First-principles data

* Au2MoO4 (Fd-3m): hybrid DFT (HSE06) calculated electronic band gap 1.98 eV
* Ni5Co2Pt4 (#8): EAM (force field) bulk modulus K 202 GPa
* Cu3POSe3 (#8): DFT (r2SCAN) effective mass of electrons 0.23 m0
* Na2LiCoH6 (#164): MACE-MPA-0 (machine-learned potential) GH 16.18 GPa, modulus of elasticity (Hill average) 41.47 GPa, C11 62.73 GPa, C12 19.87 GPa, C13 6.20 GPa, C33 96.55 GPa
* CrFe2Rh (I-4m2): DFT-PBEsol (remark: doubtful) total magnetic moment per atom 0.71 Bohr magnetons per atom
* PdNi5 (#12), spins alternating (010) planes: SOGGA average DOS within approximately ±0.4 eV of the Fermi level 2.230 states/eV per atom, maximum local spin moment 0.355 Bohr magnetons
* TlScF6 (#148): SevenNet-0 (machine-learned potential) bulk modulus K 29 GPa
* MgGa2Te4 (#39): AM05 reciprocal of the direction-averaged inverse hole effective mass 0.293 m0
* Cu2ZnSnS4 (#42): hybrid DFT (HSE06) calculated direct band gap 1.204 eV
* CdLaAu2Zn2 (#164), +2.25% uniaxial strain along [11-20]: mBEEF average DOS within approximately ±0.2 eV of the Fermi level 0.508 states/eV per atom
* Gd2BiO2 (I4/mmm), +2% biaxial strain in the (001) plane: DFT (r2SCAN) total magnetic moment per atom 2.80 Bohr magnetons per atom
* SnCd4S3Se2 (#12): DFT (r2SCAN) mean Sn-site bond distance (CN = 6) 2.883 angstrom
* Na3NpO4 (Fmmm): DFT-PBEsol total magnetic moment per atom 0.25 Bohr magnetons per atom
* V5Ge (#65), +1.5% biaxial strain in the (100) plane: DFT-PBEsol cell volume per atom 13.3 A^3/atom
* BaIr2BAs (#107), +3.6% shear strain between [110] and [001]: DFT-PBEsol average DOS within approximately ±0.2 eV of the Fermi level 0.275 states/eV per atom, ΔE vs. the undeformed cell 3.280 meV atom⁻¹, shear stress τ 1.550 GPa
* In4Ga2N3As3 (#156), +1.5% biaxial strain in the (0001) plane: hybrid DFT (HSE06) calculated electronic band gap 0.00 eV
* Ga2TeSe (#186), +0.8% biaxial strain in the (0001) plane: PET-OMat-S+D3(BJ) (machine-learned potential) (remark: without LO-TO splitting) maximum zone-center phonon frequency (no LO-TO splitting) 283 cm⁻¹
* Sn3C4 (#12): TPSS (remark: doubtful: it includes the strain energy of another functional's geometry) heat of formation 0.91 eV per atom
* As3Se3O (#176): DFT-PBEsol heat of formation -0.24 eV per atom
* Pd7Pb (#225), at 6 GPa: BEEF-vdW cell volume per atom 16.1 A^3/atom
* NaAlS2 (#164): mTASK calculated direct band gap 5.215 eV
* Rh2CoNiAl4 (#99): PET-OMat-S (machine-learned potential) heat of formation -0.84 eV per atom
* RuNi2Cu2 (#44): DFT-PBEsol average DOS within approximately ±0.2 eV of the Fermi level 1.150 states/eV per atom
* Ta4Te7S (Pm), +1.5% biaxial strain in the (001) plane: r2SCAN+D3(BJ) d_max from Ta to its first coordination shell 2.829 angstrom, εzz (z normal to the (001) plane) -0.888 %
* Hf2CSe (#194): SCAN cell volume per atom 15.6 A^3/atom
* Zr2TiSnS8 (#164): rev-vdW-DF2 calculated electronic band gap 0.40 eV
* HfZr2Mn3 (#164), spins ferromagnetic: DFT (LDA) (remark: doubtful: the average over energy may be far from the value at the Fermi level itself, and can even change the other way) average DOS within approximately ±0.4 eV of the Fermi level 1.482 states/eV per atom
* VOBr2 (Immm), spins alternating (001) planes: HSE06+D3(BJ) total magnetic moment per atom 0.00 Bohr magnetons per atom
* Fe7Sn (#139), -3% uniaxial strain along [001]: DFT-PBEsol ΔE vs. the undeformed cell 3.520 meV atom⁻¹, uniaxial stress (tension positive) -2.592 GPa
* BaAl2SnO6 (#123): DFT (LDA) average DOS within approximately ±0.2 eV of the Fermi level 0.239 states/eV per atom
* KInBr3 (#146): DFT-PBEsol heat of formation -1.30 eV per atom
* Y3ScGeBiSe2 (#6): hybrid DFT (HSE06) (remark: without LO-TO splitting) maximum zone-center phonon frequency (no LO-TO splitting) 228 cm⁻¹